First-principles data

hexagonal YNbSe2Te2 (P-6m2, No. 187), at p = 8 GPa by rev-vdW-DF2 → volume 24 Å3/atom